Calculated properties

| Formula | Symmetry | System | Theory | Remark | Result |
|---|---|---|---|---|---|
| alpha-Al2O3 | - | complex of O-site C and Al-site C, charge -1, C1 symmetry, local vibrational mode: the highest of 3, shared by the defect's C and C | PBEsol at r2SCAN's lattice | its lab check passed, but had no case like this | harmonic frequency 1562 cm^-1 |
| β-Si3N4(0001) functionalized with NH2 at 6.0/nm² and NH at 6.0/nm² | - | band of the rock of NH2 bonded to Si (the lower in wavenumber of 2 such; 2 modes per cell) at the reacting site after the step N-H* + SiMe3(NMe2) → N-SiMe2(NMe2)* + CH4, computational cell 1.5 nm² in area | r2SCAN+rVV10 | such values missed their lab check in r2SCAN+rVV10; the product may have lower forms; less sure, as it couples to atoms that were held | harmonic freq. (intensity-weighted avg.) 864 cm^-1; harmonic wavenumber with deuterium substituted for hydrogen 651 cm^-1 |
| low-cristobalite SiO2(101) (single-silanol coverage: 4.9 nm⁻²) | - | band of the umbrella of CH3 bonded to O (3 modes per cell) at the reacting site after the step O-H* + Hf(OMe)4 → O-Hf(OMe)3* + MeOH, computational cell 1.6 nm² in area | r2SCAN+rVV10 | such values missed their lab check in r2SCAN+rVV10; the product may have lower forms | harmonic freq. (intensity-weighted avg.) 1472 cm^-1; harmonic wavenumber with deuterium substituted for hydrogen 1101 cm^-1 |
| diamond cubic Si | - | complex of Mn in an interstitial position and B at a substitutional site, charge +1, C3v symmetry, local vibrational mode: the only one | HSE06 at r2SCAN's lattice | - | harmonic frequency calculated in the 64-atom host supercell with one k-point 680 cm^-1 |
| hydroxylated monoclinic HfO2(-111), with 2.3 terminal OH and 2.3 bridging OH per nm² | - | band of the torsion of OH bonded to Hf (mixed with the Hf-O stretch of OH bonded to Hf; one mode per cell) at the reacting site before the step OH* + EtSH → SEt* + H2O, 1.3 nm² cell | r2SCAN+rVV10 | such values missed their lab check in r2SCAN+rVV10 | harmonic vibrational frequency 534 cm^-1 |
| 4H-SiC | - | complex of H in an interstitial position and Si-site Mg, 4H polytype, charge 0, C1 but nearly Cs symmetry, local vibrational mode: the 2nd highest of 3, a bend or wag of H across its bond to C | r2SCAN | a nearby empty level may soften the modes too much | harmonic frequency 1182 cm^-1; harmonic frequency calculated in the 96-atom host supercell with one k-point 1231 cm^-1; ω_harm (one ¹²C → ¹³C, 1.08 Å from defect H) 1175 cm^-1 |
| 2H-WS2 | - | H in an interstitial position, 2H polytype, at the measured lattice, charge -1, Cs symmetry, local vibrational mode: the highest of 4, mainly a stretch of S-H | HSE06 | rough, as the stretch pulls hard on its neighbours | harmonic frequency 1691 cm^-1 |
| pristine Ru(0001) | - | band of the bend of CH bonded to two C and Ru (mixed with the bend of NH bonded to C and Ru; the 3rd highest in wavenumber of 7 such; one mode per cell) at the reacting site after the step aniline → NHPh* + H* (aniline dissociates at a bond to H), computational cell 1.0 nm² in area | rev-vdW-DF2 | such values missed their lab check in r2SCAN+rVV10; the product may have lower forms | harmonic vibrational frequency 1257 cm^-1 |
| gaseous As(OH) | - | name: hydroxoarsenic | ωB97X-D3(BJ) | - | harmonic frequency ω_1 (of 3 modes, lowest first) 711 cm^-1; harmonic frequency ω_2 (of 3 modes, lowest first) 885 cm^-1; harmonic frequency ω_3 (of 3 modes, lowest first) 3863 cm^-1 |
| 2H-WSe2 | P63/mmc | vacancy of Se next to interstitial H, 2H polytype, at the measured lattice, charge +1, C3v symmetry, local vibrational mode: the highest of 2 | RPBE | - | harmonic frequency 1018 cm^-1 |
| diamond (C) | - | complex of interstitial C and Si at a substitutional site, charge -2, Cs symmetry, local vibrational mode: the highest of 2, mainly a stretch of C-C | PBEsol at r2SCAN's lattice | - | harmonic frequency 1834 cm^-1 |